Calculated properties

migration of the complex of substitutional Zn and a vacancy on Al sites along the Σ3 (112) symmetric tilt grain boundary about [1-10] in CsCl-structured IrAl was studied in PBEsol (remark: not checked against measurements), where its defect segregation energy with respect to bulk IrAl (negative = bound) equals 0.34 eV.